First-principles data

TiCoCuIn [F-43m] was studied in r2SCAN + spin-orbit coupling, where its MAE per unit volume equals 0.040 MJ/m³ and its MCA energy equals 0.015 meV per magnetic atom.

Within r2SCAN + spin-orbit coupling, YCo<sub>4</sub>P<sub>2</sub> [P4<sub>2</sub>/mnm] is found to have a MAE per unit volume of 0.52 MJ/m³, a MCA energy of 0.074 meV per magnetic atom, an anisotropy field B<sub>a</sub> of 1.8 T, a dimensionless magnetic hardness (κ) of 1.13 and a BH_max limit of 102 kJ/m³.

Within r2SCAN + spin-orbit coupling, GdScO<sub>2</sub> [R-3m] is found to have a MAE per unit volume of -1.00 MJ/m³ and a MCA energy of -0.44 meV per magnetic atom.

vanadium beryllide [I4/mmm] was studied in r2SCAN + spin-orbit coupling, where its MAE per unit volume equals 0.022 MJ/m³ and its MCA energy equals 0.015 meV per magnetic atom.

Within r2SCAN + spin-orbit coupling, MgCr<sub>2</sub>O<sub>2</sub>(PO<sub>4</sub>)<sub>2</sub> [P1] is found to have a MAE per unit volume of 0.018 MJ/m³ and a MCA energy of 0.0093 meV per magnetic atom.

Within r2SCAN + spin-orbit coupling, Rb2NaMnO4 [P21/m] is found to have a MAE per unit volume of 0.0002 MJ/m³ and a MCA energy of 0.0002 meV per magnetic atom.

Fe<sub>5</sub>Al<sub>4</sub> [I4/mmm] was studied in r2SCAN + spin-orbit coupling, where its MAE per unit volume equals -0.18 MJ/m³ and its MCA energy equals -0.027 meV per magnetic atom.

Within r2SCAN + spin-orbit coupling, Cr<sub>2</sub>MnZn [P4mm] is found to have a MAE per unit volume of -0.35 MJ/m³ and a MCA energy of -0.042 meV per magnetic atom.

Within r2SCAN + spin-orbit coupling, Hf<sub>2</sub>ZrCo [Cmcm] is found to have a MAE per unit volume of 0.20 MJ/m³ and a MCA energy of 0.099 meV per magnetic atom.

Hf<sub>2</sub>CoRh [P4/mmm] was studied in r2SCAN + spin-orbit coupling, where its MAE per unit volume equals 0.76 MJ/m³ and its MCA energy equals 0.31 meV per magnetic atom.

CsGdS<sub>4</sub> [P4/nbm] was studied in r2SCAN + spin-orbit coupling, where its MAE per unit volume equals 0.037 MJ/m³ and its MCA energy equals 0.035 meV per magnetic atom.

Zr2Co2In [Cmmm] was studied in r2SCAN + spin-orbit coupling, where its MAE per unit volume equals 0.48 MJ/m³ and its MCA energy equals 0.13 meV per magnetic atom.